First-principles data

r2SCAN meta-GGA predicts that the Σ3 (11-1)/(-1-15)[1-10] asymmetric tilt grain boundary in diamond-cubic Si (remark: a lower structure may exist) has a r_min(Si–Si) of 2.30 Å. r2SCAN + spin-orbit coupling + Boltzmann transport with a constant relaxation time gives WC-type zirconium monotelluride (r2SCAN structure) (remark: the same calculation in r2SCAN missed its lab check on Hall coefficients for a constant mean free path; its Fermi surface is small, so slight doping could change this greatly; a component's sign depends on the scattering that is assumed) a normal Hall coefficient at 295 K (low field along a, negative for n-type conduction) of 473 ×10⁻¹⁰ m³/C, an ordinary part of the weak-field Hall coefficient at 295 K for H//c (R_H < 0 if electron-like) of 238 ×10⁻¹⁰ m³/C and a direction-averaged ordinary low-field Hall coefficient R_H at 295 K (negative for electrons) of 395 ×10⁻¹⁰ m³/C. a collision-limit estimate on PBE0-D3(BJ) predicts that the gas-phase reaction [BH2(NMe2)]2 → 2 BH2(NMe2) (remark: not checked against measurements) has an upper bound on log10(k∞/s⁻¹) at 200 °C of 10.5 and an upper bound on log10(k∞/s⁻¹) at 300 °C of 12.1. HSE06 ΔSCF on r2SCAN geometries predicts that an In atom (neighbours O at 2.01, 2.11, 2.15, 2.19 and 2.37 Å; nearest metal Ga at 3.00 Å; 2.38 Å from the defect) at an O vacancy (charge +2; the missing O was bonded to 1 In, 1 Ga and 2 Zn; nearest metals Ga at 2.2 Å, In at 2.4 Å, Zn at 2.7 Å, Zn at 2.9 Å and Ga at 3.3 Å) in a-InGaZnO₄ model prepared by cooling at 270 K/ps (remark: not checked against measurements; a learned potential made the glass; without the cell's charged background, about 0.2 eV higher per unit of positive charge) has an In 3d core-level binding energy shift relative to the In average in the defect-free film of 0.88 eV. r2SCAN meta-GGA predicts that an O atom (bonded to 1 In, 1 Ga and 1 Zn; 2.84 Å from the defect) at interstitial H (charge -1; as H on metal; nearest metals Ga at 1.6 Å, Zn at 2.0 Å, In at 2.7 Å, Zn at 3.0 Å and Zn at 3.3 Å) in amorphous In-Ga-Zn oxide (In:Ga:Zn = 4:2:3) (remark: not checked against measurements; a learned potential made the glass; usually not the lowest form at this charge; without the cell's charged background, about 0.2 eV higher per unit of positive charge; with the core hole its sign may differ) has an initial-state ΔBE(O 1s) vs. the O mean in the defect-free film of -0.06 eV and an O 1s binding energy shift in the initial-state approximation, relative to the same atom without the defect of -0.21 eV. r2SCAN+rVV10 gives ZnO in the wurtzite structure ((0001) film at -2% biaxial strain, uniform polarization reversal through the layered hexagonal structure) (remark: not checked against measurements) a ΔE_sw (switching barrier) of 385.1 meV per formula unit. r2SCAN ΔSCF on r2SCAN+rVV10 geometries predicts that a Hf atom (in C12H15HfO; bonded to O and 10 C, and to O of the surface) of the adsorbed product of the step O-Hf(MeCp)2(OMe)* + H2O → O-Hf(MeCp)2(OH)* + MeOH (earlier: Hf(MeCp)2Me(OMe) binds at O-H and loses Me as CH4) on low-cristobalite SiO₂ (101) facet terminated by single silanols at 4.9/nm² (coverage 0.61 per nm²) (remark: not checked against measurements; the product may have lower forms; less sure for a transition metal in a compound) has a core-level Hf 4f7/2 binding-energy shift (relative to Hf bonded to O and 11 C in gaseous Hf(MeCp)2Me(OMe)) of 1.12 eV, an initial-state part of the Hf 4f7/2 shift (relative to Hf bonded to O and 11 C in gaseous Hf(MeCp)2Me(OMe)) of 1.62 eV and a final-state (screening) part of the Hf 4f7/2 shift (relative to Hf bonded to O and 11 C in gaseous Hf(MeCp)2Me(OMe)) of -0.50 eV. harmonic transition-state theory on optB88-vdW//rev-vdW-DF2 gives the reaction Ru(EtCp)2* → Ru(EtCp)* + (EtCp)* on Ru(0001) precovered with 1.3 (EtCp) per nm² (1.59 nm² cell) (remark: the same calculation in rev-vdW-DF2 missed its lab check on clean surfaces' barriers; DFT didn't follow the whole path; may be too fast, as any rise to the separated fragments isn't counted) a log10 of the forward rate coefficient in s⁻¹ at 200 °C of -2.2, a log10 of the forward rate coefficient in s⁻¹ at 300 °C of 0.4, a log10 of the forward rate coefficient in s⁻¹ at 400 °C of 2.3 and a log10 of the unblocked reaction probability per gas-surface encounter at 300 °C (no blocking by the layer) of -6.0. r2SCAN meta-GGA predicts that a free-standing (100) nanofilm (thickness 1.95 nm) of IrAl intermetallic in Pm3̄m (13 atomic layers, both faces Al-terminated, 300 K, current along [010]) (remark: not checked against measurements; the relaxation wasn't fully converged; magnetic here, unlike the bulk, perhaps spuriously) has a G_ball/W of 8.58 G₀/nm, a Sharvin conductance per unit area of 0.342 ×10¹⁵ S/m², a Sharvin conductance per unit area relative to the bulk value of 1.06, a conductivity relative to bulk at the same constant relaxation time of 0.996 and a majority-spin ballistic conductance fraction G_maj/(G_maj + G_min) of 68 %. B2GP-PLYP-D3(BJ)//ωB97X-D3(BJ) gives Cl atom loss from gaseous SnCl₂(OH) to form SnCl(OH) (remark: not checked against measurements) a bond dissociation energy at 0 K of 1.67 eV. rev-vdW-DF2 predicts that Br transfer from Al(N(CH₃)₂)3Br* to the Al/Sc-terminated Al₃Sc(111) surface to give Al(N(CH₃)₂)3* and Br* (remark: this method puts whole depositions too far uphill) has a ΔE_rxn (species adsorbed separately) of -0.13 eV. ωB97M-V//ωB97X-D3(BJ) gives the gas-phase dissociation RuClBr2⁺ → RuClBr⁺ + Br (remark: not checked against measurements; a ground state's spin is unsure) a dissociation energy (T = 0 K) of 1.92 eV.